DFT results

MACE-MPA-0 (machine-learned potential) run on SnTiS2Se2 in P3m1, Sn_Ti⁰, 24-atom supercell, elemental reference states (remark: doubtful: it includes the strain energy of another functional's geometry) finished: formation energy = 2.81 eV
PBE run on ordered Ge1.5Si1.5N4 in P-6, V_Si⁰, 28-atom supercell, elemental reference states finished: formation energy = 11.18 eV
PET-OMat-S+D3(BJ) (machine-learned potential) run on ordered MoS0.75Se0.75Te0.5 in P3m1, Se_S⁰ (site 1 of 3), 36-atom supercell, elemental reference states finished: formation energy = 0.36 eV
RPBE run on NaScZn4N4 in P2/m, neutral Zn vacancy (4-fold site), 30-atom cell, from the pure elements (remark: doubtful: it includes the strain energy of another functional's geometry) finished: formation energy = 2.09 eV
MACE-MPA-0 (machine-learned potential) run on beryllium cadmium oxide (Be5CdO6) in Cm, V_Be⁰ (site 1 of 5), 36-atom supercell, elemental reference states finished: formation energy = 6.60 eV
r²SCAN run on zirconium vanadium phosphide (ZrVP) in Pnma, neutral vanadium-on-P antisite defect, 24-atom supercell, elemental reference states finished: formation energy = 4.91 eV
optB88-vdW run on ordered Sn0.125Si0.375Ge0.5 in P-43m, Si_i⁰, 32-atom supercell, elemental reference states (remark: doubtful: it includes the strain energy of another functional's geometry) finished: formation energy = 4.32 eV
PBE run on ScInAlN3 in P3m1, neutral Al vacancy, 24-atom cell, from the pure elements finished: formation energy = 7.04 eV
PBE run on cubic BaSnO3 in Pm-3m, neutral O interstitial, 40-atom cell, from the pure elements finished: formation energy = 1.93 eV
r²SCAN run on titanium iron boride (TiFeB2) in Pmn2_1, V_B⁰ (9-fold site), 32-atom supercell, elemental reference states (remark: not the ground state; doubtful: it includes the strain energy of another functional's geometry) finished: formation energy = 2.50 eV
PET-OMat-S (machine-learned potential) run on MnRu3 in P63/mmc, neutral Mn vacancy, 24-atom cell, Mn-rich finished: formation energy = 2.63 eV
rev-vdW-DF2 run on ordered W0.25Mo0.75Se2 in P-6m2, V_Se⁰ (site 4 of 4), 48-atom supercell, elemental reference states (remark: doubtful: it includes the strain energy of another functional's geometry) finished: formation energy = 2.94 eV
PBEsol run on Ti2CN in R-3m, V_N⁰, 28-atom supercell, elemental reference states finished: formation energy = 2.70 eV
PBEsol run on α-cristobalite-like carbon dioxide, V_C⁰, supercell size: 24 atoms, chemical potential limit: O-rich finished: formation energy = 5.12 eV
PET-OMat-S (machine-learned potential) run on GeSi5 in Imm2, V_Ge⁰, supercell size: 30 atoms, chemical potential limit: Ge-rich finished: formation energy = 3.54 eV
SevenNet-0 (machine-learned potential) run on magnesium cadmium zinc oxide (MgCd3Zn2O6) in P3m1, V_O⁰ (site 4 of 6), 36-atom supercell, elemental reference states finished: formation energy = 3.30 eV